DFT results

C interstitial near the SiO₂/4H-SiC(11̄00) interface, 0.6 Å into the amorphous SiO2 from interface 2, bonded to 1 C + 1 O at charge +2, bonded to 1 C + 2 Si at charge -2; DFT-HSE06 (remark: one site in one model; this method missed its lab check); transition level above valence band of amorphous SiO2 (+1/0) 4.05 eV; transition level below conduction band of amorphous SiO2 (+1/0) 3.42 eV; transition level above valence band of 4H-SiC (0/-1) 2.94 eV; transition level below conduction band of 4H-SiC (0/-1) 0.20 eV; transition level above valence band of amorphous SiO2 (0/-1) 5.42 eV; transition level below conduction band of amorphous SiO2 (0/-1) 2.05 eV
V_Ga near the SiO₂/GaN interface on the polar faces of GaN, 5.9 Å into the GaN from interface 1, the Ga face, (0001), of GaN against SiO2, at a site bonded to 4 N; DFT-HSE06 (remark: one site in one model; the defect moves or rebonds away from this site; not converged with the cell's size; an unsure charge correction; this method missed its lab check); transition level above valence band of amorphous SiO2 (+3/+2) 1.86 eV; transition level below conduction band of amorphous SiO2 (+3/+2) 5.61 eV
interstitial H near the interface of nitrided SiO2 on Si0.75Ge0.25(110) strained to Si, 5.1 Å into the amorphous SiO2 from interface 2, bonded to 1 O at charge +1, bonded to 1 Si at charge -1; DFT-HSE06 (remark: one site in one model; one charge is only metastable; its depth differs with its charge; this method missed its lab check); transition level above valence band of amorphous SiO2 (0/-1) 3.40 eV; transition level below conduction band of amorphous SiO2 (0/-1) 4.08 eV